First-principles data

ωB97X-D3(BJ) predicts that the reactant complex of the gas-phase oxidative addition Ir(EtCp)(CO) + SiH2Cl2 → Ir(SiH2Cl)(EtCp)Cl(CO) (triplet) has a Si-Cl distance (bond that the reaction breaks) of 2.24 Å, a Si-Cl Mayer bond order (bond that the reaction breaks) of 0.80, a Ir-Si distance (bond that the reaction forms) of 2.37 Å, a Ir-Si Mayer bond order (bond that the reaction forms) of 0.69, a Ir-Cl distance (bond that the reaction forms) of 2.86 Å and a Ir-Cl Mayer bond order (bond that the reaction forms) of 0.25.